DFT results

crystal & symmetry & system & theory & result \\
\hline
InCr5S8 & No. 1 & - & r²SCAN & elastic constant (C11) 126 GPa; elastic constant (C12) 33.0 GPa; elastic constant (C13) 35.7 GPa; elastic constant (C22) 90.3 GPa; elastic constant (C23) 39.7 GPa; elastic constant (C33) 120 GPa \\
Y4SbS3 & No. 65 & - & r²SCAN & states at Fermi level with spin-orbit coupling 0.37 per eV per atom \\
MgCrF5 & No. 14 & - & r2SCAN+U & mean Bader charge (Mg) 1.81 e; mean Bader charge (Cr) 2.09 e; mean Bader charge (F) -0.78 e \\
EuPd2As2 & No. 139 & Eu-151 Moessbauer spectrometry & r²SCAN & isomer shift against EuF3 (Eu) -10.3 mm/s; quadrupole coupling (Eu) -2.82 mm/s; field gradient Vzz (Eu) -2.25 ×10²¹ V/m²; field gradient's asymmetry (Eu) 0.10 \\
Cu2Ti3Nb(PO4)6 & No. 146 & - & HSE & computed band gap 1.17 eV \\
LiGaH3 & No. 14 & - & r2SCAN shifted to the HSE06 gap & refractive index at long wavelengths 1.92; electronic permittivity 3.68; refractive index at 589 nm 1.99; birefringence at long wavelengths 0.110; birefringence at 589 nm 0.129; Abbe number 19 \\
KGdTeSe & No. 160 & - & r2SCAN+rVV10 & distance to the next valence band of its spin 0.00 eV \\
TlAg2CuF6 & No. 2 & - & r2SCAN+U & sizes of spin moments (with spin-orbit coupling, Cu) 0.78 μB \\